Calculated properties

## ordered MgIn0.5Al1.5Te2Se2 (P2), (001) facet
r2SCAN+rVV10 results
γ_surf: 0.60 J m-2

## zinc iron oxide Zn4Fe2O7 (C2/m)
r2SCAN+U results
cell volume per atom: 16.3 Å³ per atom

## Ca15Ge9O32 (P1)
r2SCAN results
bulk modulus B: 85 GPa

## Gd4SiO4(AsO4)3 (P-4m2)
r2SCAN results
cell volume per atom: 13.4 Å³ per atom

## Ba-Pd-Hg compound Ba3Pd8Hg (R3m), (0001) facet
r2SCAN results
γ_surf: 0.86 J m-2

## cesium niobium nitride CsNbN2 (I-42d), (101) facet
r2SCAN results
remark: may be polar
γ_surf: 1.21 J m-2

## yttrium oxytelluride (Y2O2Te) (I4/mmm)
HSE06 results
total magnetic moment per atom: 0.00 Bohr magnetons per atom

## Mo4As3S8 (P-3)
vdW-DF-cx results
ΔEf: -0.76 eV per atom

## BiHgO2Cl (P21/m)
r2SCAN+D4 results
crystal density: 8.13 g cm⁻³

## Nb3Al2C2 (P-6m2)
r2SCAN results
calculated Eg: 0.00 eV

## scandium hafnium carbide Sc4Hf2C5 (P2/m)
r2SCAN results
ΔEf: -0.73 eV per atom

## barium silver niobium oxide Ba7AgNb16O48 (Pm)
r2SCANh results
remark: the magnetic order is undecided
total magnetic moment per atom: 0.01 Bohr magnetons per atom

## SrTi(BO3)2 (R-3), (01-12) facet
r2SCAN+rVV10 results
γ_surf: 0.95 J m-2

## ordered Ba0.625Sr0.375CaSi (Pm)
HSE06 results
calculated lowest direct bandgap: 0.69 eV
calculated band gap with SOC: 0.69 eV

## iron monoaluminide (FeAl) (P4/mmm)
r2SCAN results
bulk modulus B: 110 GPa
experiment: FeAl (Pm-3m): bulk modulus 138 GPa (298 K, isothermal)

## TlBa2TaNb2O10 (Pmma)
r2SCAN results
crystal elongation from the Wulff construction: 1.13
flatness of the equilibrium crystal shape: 4.12
Wulff area fraction of the main facet family: 70 %
mean surface energy of the equilibrium morphology: 0.42 J m-2
nanoparticle formation energy (size 5 nm): -2.876 eV per atom
sphericity Ψ of the equilibrium particle shape: 0.64